Formula  Space group  Method  Result
orthorhombic Ni5CuZn2  Pbam  r²SCAN + spin-orbit coupling  MAE per unit volume 0.089 MJ/m³; magnetic anisotropy energy (MAE) 0.0099 meV per magnetic atom
orthorhombic NbCoAu  Cmcm  r²SCAN + spin-orbit coupling  MAE per unit volume 0.17 MJ/m³; magnetic anisotropy energy (MAE) 0.049 meV per magnetic atom
trigonal NaZnVF6  P-31c  r²SCAN + spin-orbit coupling  MAE per unit volume -0.18 MJ/m³; magnetic anisotropy energy (MAE) -0.13 meV per magnetic atom
tetragonal V5MoMn4  P4/mmm  r²SCAN + spin-orbit coupling  MAE per unit volume -0.26 MJ/m³; magnetic anisotropy energy (MAE) -0.024 meV per magnetic atom
orthorhombic Cr2Ni3Pt3  Pmmm  r²SCAN + spin-orbit coupling  MAE per unit volume 4.55 MJ/m³; magnetic anisotropy energy (MAE) 0.74 meV per magnetic atom; anisotropy field 22 T; magnetic hardness parameter κ 4.66; upper bound on (BH)_max 52 kJ/m³
V3Al  Pm-3n  r²SCAN + spin-orbit coupling  MAE per unit volume -0.10 MJ/m³; magnetic anisotropy energy (MAE) -0.012 meV per magnetic atom
tetragonal V3Mn2  P4/mmm  r²SCAN + spin-orbit coupling  MAE per unit volume -0.094 MJ/m³; magnetic anisotropy energy (MAE) -0.0084 meV per magnetic atom
hcp palladium  -  r²SCAN + spin-orbit coupling  MAE per unit volume -3.49 MJ/m³; magnetic anisotropy energy (MAE) -0.33 meV per magnetic atom
trigonal gadolinium oxycyanamide  P-3m1  r²SCAN + spin-orbit coupling  MAE per unit volume 0.18 MJ/m³; magnetic anisotropy energy (MAE) 0.058 meV per magnetic atom
VFe2B4  Immm  r²SCAN + spin-orbit coupling  MAE per unit volume 0.077 MJ/m³; magnetic anisotropy energy (MAE) 0.013 meV per magnetic atom
HfFeCoSn  F-43m  r²SCAN + spin-orbit coupling  MAE per unit volume 0.040 MJ/m³; magnetic anisotropy energy (MAE) 0.0076 meV per magnetic atom
rhombohedral Ag3Mn3TiS8  R-3m  r²SCAN + spin-orbit coupling  MAE per unit volume -0.059 MJ/m³; magnetic anisotropy energy (MAE) -0.034 meV per magnetic atom
tetragonal Fe6CoGe  P4/mmm  r²SCAN + spin-orbit coupling  MAE per unit volume 0.47 MJ/m³; magnetic anisotropy energy (MAE) 0.040 meV per magnetic atom; anisotropy field 0.54 T; magnetic hardness parameter κ 0.35; upper bound on (BH)_max 708 kJ/m³
monoclinic Fe2PdPt8  C2/m  r²SCAN + spin-orbit coupling  MAE per unit volume 1.21 MJ/m³; magnetic anisotropy energy (MAE) 0.62 meV per magnetic atom; anisotropy field 4.5 T; magnetic hardness parameter κ 1.81; upper bound on (BH)_max 92 kJ/m³
tetragonal FeCu2  I4/mmm  r²SCAN + spin-orbit coupling  MAE per unit volume 1.02 MJ/m³; magnetic anisotropy energy (MAE) 0.22 meV per magnetic atom; anisotropy field 2.7 T; magnetic hardness parameter κ 1.20; upper bound on (BH)_max 177 kJ/m³
tetragonal Hf2MnAu  P4/mmm  r²SCAN + spin-orbit coupling  MAE per unit volume 1.30 MJ/m³; magnetic anisotropy energy (MAE) 0.60 meV per magnetic atom